Formula	System	Functional	Remark	Result
aqueous cleavage of the Si-O bond of Si(OH)3-OSiH3 (a cluster model of SiO2) by water (helped by acetic acid)	3 additional explicit water molecules, 1 M etchant, associative mechanism	PBE0-D3(BJ)/SMD//B3LYP-D4	this method missed its lab check	free energy of the pre-reaction complex with respect to the isolated reactants at 25 °C 6.5 kJ/mol; free energy of the Si–O bond-forming transition state TS1 relative to the isolated reactants at 25 °C 62.9 kJ/mol; G(first intermediate, adduct) − G(separated reactants) at 25 °C 56.1 kJ/mol; ΔG of TS2 vs. separated reactants (H transfer, 25 °C) 69.8 kJ/mol; ΔG(IM2) relative to isolated reactants (adduct, T = 25 °C) 72.0 kJ/mol; relative Gibbs energy of intermediate 3 (adduct, 25 °C, separated reactants = 0) 71.7 kJ/mol
cleavage of the Si–O bond of Si(CH3)(OH)2–OSiH3, a molecular model of a low-κ organosilicate dielectric, by HF together with HCl in water	associative reaction path, 1 M etchant as a preformed complex, 3 added explicit waters	ωB97M-V/SMD//B3LYP-D4	this method missed its lab check	free energy of the pre-reaction complex with respect to the isolated reactants at 25 °C 14.3 kJ/mol; relative Gibbs free energy of TS1 (Si-F bond forming and 2 H transfers, 25 °C, separated reactants set to zero) 57.8 kJ/mol; G(first intermediate, adduct) − G(separated reactants) at 25 °C 24.6 kJ/mol; ΔG of TS2 vs. separated reactants (H transfer, 25 °C) 55.4 kJ/mol; ΔG(IM2) relative to isolated reactants (adduct, T = 25 °C) 43.1 kJ/mol; Gibbs free energy of TS3 (Si-O bond cleavage and H transfer) relative to the separated reactants at 25 °C 51.4 kJ/mol
aqueous oxidation of the Si-Si bond of SiH2(OH)-Si(SiH3)(GeH3)2 (a cluster model of SiGe) by peracetic acid	stepwise oxidation mechanism, 3 additional explicit waters, etchant concentration 1 mol/L	ωB97M-V/C-PCM//B3LYP-D4	this method missed its lab check	free energy of the pre-reaction complex with respect to the isolated reactants at 25 °C 39.1 kJ/mol; G_rel of the Si–O bond-forming, H-transfer transition state TS1 (25 °C, zero at separated reactants) 101.9 kJ/mol; Gibbs free energy of the intermediate (adduct) relative to the separated reactants at 25 °C 78.5 kJ/mol; ΔG(isolated reactants → TS2) at 25 °C (Si-O forms while Si-Si and O-O break in TS2) 89.0 kJ/mol; Gibbs free energy of the product complex relative to the separated reactants at 25 °C -486.0 kJ/mol
B–O bond scission by H3PO4(aq) in the BF2-OSi(OH)3 cluster model of borosilicate glass	3 additional explicit water molecules, 1 M etchant, associative mechanism	r2SCAN-D4/SMD//B3LYP-D4	this method missed its lab check	free energy of the pre-reaction complex with respect to the isolated reactants at 25 °C 0.8 kJ/mol; G(first intermediate, adduct) − G(separated reactants) at 25 °C -40.4 kJ/mol; ΔG(IM2) relative to isolated reactants (adduct, T = 25 °C) -22.8 kJ/mol; Gibbs free energy of the product complex relative to the separated reactants at 25 °C -31.9 kJ/mol
OH⁻-induced Si–N bond breaking in water at the Si(NH2)-NH vertex of a Si4(NH)6 cage that represents silicon nitride and carries H at its remaining vertices	3 additional explicit water molecules, 1 M etchant, associative mechanism	LC-ωPBE-D3(BJ)/SMD//B3LYP-D4	this method missed its lab check	free energy of the pre-reaction complex with respect to the isolated reactants at 25 °C 31.1 kJ/mol; free energy of the Si–O bond-forming transition state TS1 relative to the isolated reactants at 25 °C 55.1 kJ/mol; Gibbs free energy of the intermediate (adduct) relative to the separated reactants at 25 °C 26.4 kJ/mol; relative Gibbs energy of TS2 (Si-N cleavage and H transfer, 25 °C, separated reactants = 0) 35.4 kJ/mol; Gibbs free energy of the product complex relative to the separated reactants at 25 °C -86.5 kJ/mol
rupture of the Ge–H bond of the Ge model cluster GeH(GeH3)(OH)–H by HF(aq)	explicit solvation by 3 extra waters, 1 molar etchant, direct channel, not via an adduct	LC-ωPBE-D3(BJ)/SMD//B3LYP-D4	this method missed its lab check	free energy of the pre-reaction complex with respect to the isolated reactants at 25 °C 17.9 kJ/mol; ΔG‡ vs. separated reactants (Ge–F formation, Ge–H cleavage, 4 H transfers, 25 °C) 127.5 kJ/mol; Gibbs free energy of the product complex relative to the separated reactants at 25 °C -7.7 kJ/mol
the aqueous cleavage of the Si-H bond of Si(BH3⁻)(SiH3)(OH)-H (a cluster model of silicon with boron) by water	3 further explicit waters, in pure water, direct path with no adduct	ωB97M-V/SMD//B3LYP-D4	this method missed its lab check	free energy of the pre-reaction complex with respect to the isolated reactants at 25 °C 18.9 kJ/mol; ΔG‡ vs. separated reactants (Si–O formation, Si–H cleavage, 3 H transfers, 25 °C) 147.9 kJ/mol; Gibbs free energy of the product complex relative to the separated reactants at 25 °C -62.1 kJ/mol
the aqueous cleavage of the Si-O bond of SiH-O at a corner of the cage Si4O6, whose other corners bear H (a cluster model of hydrogen silsesquioxane) by HF2⁻	3 further explicit waters, etchant at 1 mol/L, associative path	ωB97M-V/C-PCM//B3LYP-D4	this method missed its lab check	free energy of the pre-reaction complex with respect to the isolated reactants at 25 °C 34.3 kJ/mol; Gibbs free energy of the intermediate (adduct) relative to the separated reactants at 25 °C 7.7 kJ/mol; G(TS2) − G(separated reactants) for the Si–O bond-breaking step at 25 °C 14.2 kJ/mol; Gibbs free energy of the product complex relative to the separated reactants at 25 °C -69.2 kJ/mol
the aqueous cleavage of the Si-N bond of Si(OH)3-NHSi(CH3)3 (a cluster model of SiCN) by HF	3 further explicit waters, etchant at 1 mol/L, associative path	ωB97M-V/C-PCM//B3LYP-D4	this method missed its lab check	free energy of the pre-reaction complex with respect to the isolated reactants at 25 °C 18.7 kJ/mol; free energy of the Si–F bond-forming transition state TS1 relative to the isolated reactants at 25 °C 27.2 kJ/mol; Gibbs free energy of the intermediate (adduct) relative to the separated reactants at 25 °C -12.9 kJ/mol; G(TS2) − G(separated reactants) for the Si–N bond-breaking step at 25 °C -0.1 kJ/mol; Gibbs free energy of the product complex relative to the separated reactants at 25 °C -32.3 kJ/mol
breaking of the Si-Ge bond in a cluster model of SiGe, Si(GeH3)2F-GeH3, on reaction with F⁻ in the aqueous phase	3 additional explicit water molecules, 1 M etchant, associative mechanism	LC-ωPBE-D3(BJ)/SMD//B3LYP-D4	this method missed its lab check	free energy of the pre-reaction complex with respect to the isolated reactants at 25 °C 36.7 kJ/mol; G(first intermediate, adduct) − G(separated reactants) at 25 °C 18.1 kJ/mol; G(TS2) − G(separated reactants) for the Si–Ge bond-breaking step at 25 °C 67.0 kJ/mol; Gibbs free energy of the second intermediate (bond cleaved, new group on the central atom) relative to the separated reactants at 25 °C 70.8 kJ/mol; relative free energy ΔG of the bond-cleaved intermediate Int3 bearing a new group on the centre at 25 °C (separated reactants taken as zero) 74.0 kJ/mol; free energy of the H-transfer transition state TS4 relative to the isolated reactants at 25 °C 71.8 kJ/mol
aqueous reaction of the HF2⁻ ion with Ga(OH)2(H2O)–OSi(OH)3 (a molecular model of gallium silicate) to cleave the Ga–O linkage	with 3 extra explicit water molecules and 1 M etchant, route where the new group first attaches to the metal	r2SCAN-D4/SMD//B3LYP-D4	this method missed its lab check; includes the metal's uptake of water; the metal may hold too few waters; forms with a further bridge, which can be much lower, were left out	free energy of the pre-reaction complex with respect to the isolated reactants at 25 °C -33.1 kJ/mol; G_rel of the Ga–F bond-forming, H-transfer transition state TS1 (25 °C, zero at separated reactants) -10.6 kJ/mol; free-energy difference at 25 °C (first intermediate, with the bond intact and a non-water entering group attached to the metal, minus separated reactants) -49.2 kJ/mol; Gibbs free energy of TS2 (Ga–F bond formation) relative to the separated reactants at 25 °C -14.5 kJ/mol; Gibbs free energy change at 25 °C from the separated reactants to the second intermediate, with the bond intact and a new non-water ligand on the metal center -56.1 kJ/mol; relative Gibbs energy of the third transition state (hydrogen transfer, 25 °C, separated reactants = 0) -27.9 kJ/mol
oxidative attack of aqueous HO2⁻ on the Si–Ge bond of the SiH(OH)2–GeH3 cluster model of SiGe	stepwise oxidation mechanism, 3 additional explicit waters, etchant concentration 1 mol/L	r2SCAN-D4/SMD//B3LYP-D4	this method missed its lab check	free energy of the pre-reaction complex with respect to the isolated reactants at 25 °C -19.9 kJ/mol; free energy of the Si–O bond-forming transition state TS1 relative to the isolated reactants at 25 °C 12.1 kJ/mol; Gibbs free energy of the intermediate (adduct) relative to the separated reactants at 25 °C -10.7 kJ/mol; TS2 free energy at 25 °C referenced to infinitely separated reactants (Ge-O bond making, Si-Ge and O-O bond breaking, H transfer) -22.3 kJ/mol; Gibbs free energy of the product complex relative to the separated reactants at 25 °C -478.2 kJ/mol
the aqueous oxidation of the Si-Si bond of Si(SiH3)(OH)2-SiH3 (a cluster model of silicon) by H2O2	3 further explicit waters, etchant at 1 mol/L, multistep oxidation	r2SCAN-D4/SMD//B3LYP-D4	this method missed its lab check	free energy of the pre-reaction complex with respect to the isolated reactants at 25 °C 12.9 kJ/mol; G(first intermediate, adduct) − G(separated reactants) at 25 °C 58.5 kJ/mol; ΔG of TS2 vs. separated reactants (H transfer, 25 °C) 63.0 kJ/mol; ΔG(IM2) relative to isolated reactants (adduct, T = 25 °C) 41.5 kJ/mol; Gibbs energy of the third transition state relative to the separated reactants (Si-O forms, Si-Si breaks, O-O breaks and 3 H transfers, 25 °C) 44.0 kJ/mol; Gibbs free energy of the product complex relative to the separated reactants at 25 °C -528.3 kJ/mol
aqueous cleavage of the Ti-N bond of Ti(NH2)3-NHTi(NH2)3 (a cluster model of a nitrogen-rich nitride of Ti) by HF with H3O⁺	3 additional explicit water molecules, 1 M preassociated etchant, incoming ligand binds to the metal first	r2SCAN-D4/SMD//B3LYP-D4	this method missed its lab check; includes the metal's uptake of water; the metal may hold too few waters; forms with a further bridge, which can be much lower, were left out	free energy of the pre-reaction complex with respect to the isolated reactants at 25 °C -523.3 kJ/mol; free energy of the Ti–F bond-forming transition state TS1 relative to the isolated reactants at 25 °C -486.1 kJ/mol; free-energy difference at 25 °C (first intermediate, with the bond intact and a non-water entering group attached to the metal, minus separated reactants) -561.5 kJ/mol; Gibbs free energy of TS2 (2 H transfers) relative to the separated reactants at 25 °C -463.1 kJ/mol; Gibbs free energy change at 25 °C from the separated reactants to the second intermediate, with the bond intact and a new non-water ligand on the metal center -499.0 kJ/mol; Gibbs free energy of the product complex relative to the separated reactants at 25 °C -603.6 kJ/mol
the aqueous cleavage of the Si-O bond of SiF3-OSiH3 (a cluster model of SiO2) by water (helped by H2PO4⁻)	3 further explicit waters, etchant at 1 mol/L, associative path	LC-ωPBE-D3(BJ)/SMD//B3LYP-D4	this method missed its lab check	free energy of the pre-reaction complex with respect to the isolated reactants at 25 °C 20.9 kJ/mol; free energy of the Si–O bond-forming transition state TS1 relative to the isolated reactants at 25 °C 29.9 kJ/mol; G(first intermediate, adduct) − G(separated reactants) at 25 °C -1.9 kJ/mol; ΔG(IM2) relative to isolated reactants (adduct, T = 25 °C) -17.4 kJ/mol; relative Gibbs energy of intermediate 3 (adduct, 25 °C, separated reactants = 0) 10.1 kJ/mol; free energy of the Si–O bond-breaking transition state TS4 relative to the isolated reactants at 25 °C 34.2 kJ/mol
breaking of the Si-N bond by F⁻(aq) in silicon nitride modeled as the cluster SiF3-NH2	3 additional explicit water molecules, 1 M etchant, associative mechanism	PBE0-D3(BJ)/SMD//B3LYP-D4	this method missed its lab check	free energy of the pre-reaction complex with respect to the isolated reactants at 25 °C 37.6 kJ/mol; G(first intermediate, adduct) − G(separated reactants) at 25 °C -24.4 kJ/mol; Gibbs free energy of TS2 (Si–O bond formation) relative to the separated reactants at 25 °C 19.3 kJ/mol; ΔG(IM2) relative to isolated reactants (adduct, T = 25 °C) 15.8 kJ/mol; relative Gibbs energy of intermediate 3 (adduct, 25 °C, separated reactants = 0) -64.7 kJ/mol; free energy of the Si–N bond-breaking transition state TS4 relative to the isolated reactants at 25 °C -25.8 kJ/mol
the aqueous cleavage of the Al-O bond of Al(OH)F(H2O)-OAl(OH)2(H2O) (a cluster model of Al2O3) by HF with H3O⁺	3 further explicit waters, etchant at 1 mol/L, its parts already together, a path on which the metal first binds the new group	PBE0-D3(BJ)/SMD//B3LYP-D4	this method missed its lab check; includes the metal's uptake of water; the metal may hold too few waters; forms with a further bridge, which can be much lower, were left out	free energy of the pre-reaction complex with respect to the isolated reactants at 25 °C -73.3 kJ/mol; G_rel of the Al–F bond-forming, H-transfer transition state TS1 (25 °C, zero at separated reactants) -25.6 kJ/mol; relative free energy of the pre-cleavage intermediate carrying a new non-aqua ligand on the metal (25 °C, sum of isolated reactants set to zero) -84.6 kJ/mol; G(TS2) − G(separated reactants) for the Al–O bond-breaking step at 25 °C -37.8 kJ/mol; Gibbs free energy of the product complex relative to the separated reactants at 25 °C -67.6 kJ/mol
wet-etch step in which aqueous F⁻ with NH4⁺ cleaves the Si-Si bond of Si(SiH3)F2-SiH3 (cluster model of Si)	associative reaction path, 1 M etchant as a preformed complex, 3 added explicit waters	LC-ωPBE-D3(BJ)/SMD//B3LYP-D4	this method missed its lab check	free energy of the pre-reaction complex with respect to the isolated reactants at 25 °C 26.3 kJ/mol; G(first intermediate, adduct) − G(separated reactants) at 25 °C -7.9 kJ/mol; Gibbs energy of the second transition state relative to the separated reactants (Si-O forms and Si-Si breaks, 25 °C) 74.5 kJ/mol; Gibbs free energy of the second intermediate (bond cleaved, new group on the central atom) relative to the separated reactants at 25 °C 62.9 kJ/mol; Gibbs free energy of the product complex relative to the separated reactants at 25 °C -118.1 kJ/mol
Ge-H oxidation of Ge(GeH3)F2-H (Ge cluster model) by CH3COOOH(aq)	+3 explicit H2O, 1 M etchant, 1-step oxidation	LC-ωPBE-D3(BJ)/SMD//B3LYP-D4	this method missed its lab check	free energy of the pre-reaction complex with respect to the isolated reactants at 25 °C 26.6 kJ/mol; Gibbs energy of the transition state relative to the separated reactants (2 Ge-O bonds form, H-O forms, Ge-H breaks, O-O breaks and 2 H transfers, 25 °C) 162.3 kJ/mol; Gibbs free energy of the product complex relative to the separated reactants at 25 °C -370.0 kJ/mol
aqueous cleavage of the Si-O bond of SiF2-O in the ring SiF2O(SiH2O)2 (a cluster model of strained SiO2) by water	extra explicit H2O: 3, medium: pure water, mechanism: associative	r2SCAN-D4/SMD//B3LYP-D4	this method missed its lab check	free energy of the pre-reaction complex with respect to the isolated reactants at 25 °C 14.6 kJ/mol; free energy of the Si–O bond-forming transition state TS1 relative to the isolated reactants at 25 °C 35.6 kJ/mol; G(first intermediate, adduct) − G(separated reactants) at 25 °C 27.2 kJ/mol; ΔG of TS2 vs. separated reactants (H transfer, 25 °C) 20.7 kJ/mol; ΔG(IM2) relative to isolated reactants (adduct, T = 25 °C) 20.7 kJ/mol; Gibbs free energy of TS3 (Si-O bond cleavage and H transfer) relative to the separated reactants at 25 °C 25.5 kJ/mol
Si–O bond cleavage in Si(OSiH3)2(OH)-OSiH3 (a cluster model of SiO2) by H2SO4 in aqueous solution	associative reaction path, 1 M etchant as a preformed complex, 3 added explicit waters	LC-ωPBE-D3(BJ)/SMD//B3LYP-D4	this method missed its lab check	free energy of the pre-reaction complex with respect to the isolated reactants at 25 °C 26.3 kJ/mol; G_rel of the Si–O bond-forming, H-transfer transition state TS1 (25 °C, zero at separated reactants) 66.7 kJ/mol; Gibbs free energy of the intermediate (adduct) relative to the separated reactants at 25 °C 67.7 kJ/mol; Gibbs free energy of the product complex relative to the separated reactants at 25 °C 43.2 kJ/mol
the aqueous cleavage of the In-N bond of In(OH)F(H2O)-NHIn(OH)2(H2O) (a cluster model of InN) by HF with H3O⁺	3 further explicit waters, etchant at 1 mol/L, its parts already together, a path on which the metal first binds the new group	PBE0-D3(BJ)/SMD//B3LYP-D4	this method missed its lab check; includes the metal's uptake of water; the metal may hold too few waters; forms with a further bridge, which can be much lower, were left out	free energy of the pre-reaction complex with respect to the isolated reactants at 25 °C -92.1 kJ/mol; free energy of the In–F bond-forming transition state TS1 relative to the isolated reactants at 25 °C -79.8 kJ/mol; relative free energy of the pre-cleavage intermediate carrying a new non-aqua ligand on the metal (25 °C, sum of isolated reactants set to zero) -108.4 kJ/mol; relative Gibbs energy of TS2 (In-N cleavage and H transfer, 25 °C, separated reactants = 0) -31.7 kJ/mol; Gibbs free energy of the product complex relative to the separated reactants at 25 °C -110.0 kJ/mol
aqueous cleavage of the Ge-H bond of GeH(GeH3)2-H (a cluster model of germanium) by HF with HCl	microsolvated by 3 additional H2O, c(preassociated etchant) = 1 mol/L, direct path without an adduct	LC-ωPBE-D3(BJ)/SMD//B3LYP-D4	this method missed its lab check	free energy of the pre-reaction complex with respect to the isolated reactants at 25 °C 29.8 kJ/mol; ΔG‡ vs. separated reactants (Ge–F formation, Ge–H cleavage, 3 H transfers, 25 °C) 126.5 kJ/mol; Gibbs free energy of the product complex relative to the separated reactants at 25 °C 22.6 kJ/mol
the aqueous cleavage of the Ge-O bond of GeH2(GeH3)-OH (a cluster model of germanium) by H3PO4	3 further explicit waters, etchant at 1 mol/L, associative path	ωB97M-V/C-PCM//B3LYP-D4	this method missed its lab check	free energy of the pre-reaction complex with respect to the isolated reactants at 25 °C 20.5 kJ/mol; G_rel of the Ge–O bond-forming, H-transfer transition state TS1 (25 °C, zero at separated reactants) 54.1 kJ/mol; Gibbs free energy of the intermediate (adduct) relative to the separated reactants at 25 °C 2.5 kJ/mol; Gibbs free energy of the product complex relative to the separated reactants at 25 °C 3.2 kJ/mol